* one Pd atom on free-standing monolayer 1H-TaS2 with O in place of one S of the upper face, where it lands from below: rev-vdW-DF2 Q<sub>B</sub>(Pd) 0.24 e, Hirshfeld magnetic moment of Pd 0.00 μ_B, total magnetic moment 0 μ_B, distance of closest approach between Pd and S atoms 2.37 Å, distance of closest approach between Pd and Ta atoms 2.84 Å
* gaseous bis(acetylacetonato)palladium (Pd(acac)2), Pd atom (bonded to 4 O), isolated gas-phase molecule: r²SCAN on r²SCAN+rVV10 geometries net Bader charge of the palladium atom in the ground state 0.93 e, Bader charge of Pd with the core hole (hole charge included) 1.09 e
* one Pd atom on a free-standing graphene monolayer with a divacancy and 4 substitutional N at its rim, at its adsorption site: r²SCAN+rVV10 Q<sub>B</sub>(Pd) 0.84 e, Hirshfeld magnetic moment of Pd 0.00 μ_B, total magnetic moment 0 μ_B, distance of closest approach between Pd and N atoms 1.94 Å
* one Pd atom on defective free-standing monolayer 1H-MoS<sub>2</sub> (a single V_S in the upper face) under 2% biaxial tension, initial adsorption site, atom arriving from below: r²SCAN+rVV10 Q<sub>B</sub>(Pd) 0.23 e, Hirshfeld magnetic moment of Pd 0.00 μ_B, total magnetic moment 0 μ_B, distance of closest approach between Pd and S atoms 2.31 Å, distance of closest approach between Pd and Mo atoms 2.72 Å
* molybdenum (Mo) (No. 229), substitutional Pd solute on the Mo site at a coherent (112) twin boundary: r2SCAN palladium Bader net charge at the nearest site to the fault plane -0.88 e, shortest interatomic distance from Pd at the site adjacent to the fault plane (closest site) 2.76 Å, Bader charge of Pd far from the fault -0.87 e, d<sub>NN</sub>(Pd) far from the fault 2.778 Å, relaxation volume far from the fault -0.5 Å³
* one Pd atom on free-standing intact monolayer h-BN under 2% biaxial tension, at its adsorption site: r²SCAN+rVV10 Q<sub>B</sub>(Pd) 0.07 e, Hirshfeld magnetic moment of Pd 0.00 μ_B, total magnetic moment 0 μ_B, distance of closest approach between Pd and N atoms 2.10 Å
* one Pd atom on free-standing monolayer 1H-MoSe2 with a vacancy of one Mo and three of its Se neighbours (cut from the upper face), where it lands from above: r²SCAN+rVV10 Q<sub>B</sub>(Pd) -0.11 e, Hirshfeld magnetic moment of Pd 0.00 μ_B, total magnetic moment 0 μ_B, distance of closest approach between Pd and Se atoms 2.41 Å, distance of closest approach between Pd and Mo atoms 3.02 Å
* lone palladium adatom on suspended monolayer 1H-WSe<sub>2</sub> with one W and three of its coordinating Se atoms missing, cut from the upper surface, deposited from above, final relaxed position: r²SCAN+rVV10 Q<sub>B</sub>(Pd) -0.07 e, Hirshfeld magnetic moment of Pd 0.00 μ_B, total magnetic moment 0 μ_B, distance of closest approach between Pd and Se atoms 2.44 Å, distance of closest approach between Pd and W atoms 2.87 Å